Simulation summary

Li₂CdGeO₄ [Pmn2₁] by G0W0@r²SCAN (with r²SCAN's spin-orbit coupling added) -> calculated least direct gap by G0W0 with spin-orbit coupling 5.20 eV, calculated excess of the least direct gap over the band gap by G0W0 with spin-orbit coupling 0.21 eV